First-principles data

crystal, symmetry, system, functional, result
intermetallic Ti4AgCu3Al4, "Amm2, No. 38", "neutral Cu-site vacancy (site 2 of 2), 36-atom supercell", r2SCAN+D3(BJ), mean density of states in a window of roughly ±0.4 eV centred on E_F 0.529 states/eV per atom; spin polarisation near the Fermi level -2.18 %; M_tot per cell 15.57 μ_B; highest spin moment of any atom 1.204 μ_B
MgAu5Cu4, P4/mmm, "neutral Cu vacancy (next to 8 Au and 6 Cu), 40-atom cell, from the pure elements", PET-OMat-S (machine-learned potential), defect formation enthalpy ΔH_f 0.49 eV